Calculated properties

[rev-vdW-DF2] KTiCl3 [P63/mmc, hexagonal]: average volume per atom = 23.8 Å³/atom